Calculated properties

formula  space group  method  G-modulus [GPa]  Young's modulus E [GPa]
TaCu63  Fm-3m  DFT (r2SCAN)  55  149
Cu4O(PO4)2  P-1  DFT (r2SCAN)  42  108
Ti5Te  C2/m  DFT (PBEsol)  54  140
FeCo6Al5  Cmmm  DFT (r2SCAN)  122  298
Ti4C3N  Pm-3m  DFT (r2SCAN)  210  502
Zr2CoCuSn2  I-42d  r²SCAN+rVV10  77  194
KAgPS3  C2/m  r²SCAN+rVV10  11  28
Th2PdZn16  R3m  DFT (r2SCAN)  62  155
Ca2ZnAsN  P4/mmm  DFT (r2SCAN)  57  137
KPrMo2O8  I-4  DFT (r2SCAN)  36  93
Ag3In2(PO4)3  C2/c  r²SCAN+rVV10  39  103
ZrMoSi  Pnma  DFT (r2SCAN)  107  269
YNi4Zn8  I4/mmm  DFT (r2SCAN)  52  137
SrGeO2  Pmmn  r²SCAN+rVV10  16  43
CaScO(BO3)  Pnma  DFT (r2SCAN)  55  144
Pd4Te3Br4  P-1  r²SCAN+rVV10  10  26